Calculated properties

B2 NiAl, Zr-on-Al substitution by r2SCAN (remark: not checked against measurements) → triply degenerate eigenvalue of the elastic dipole tensor (> 0 for dilatation of the crystal) 11.5 eV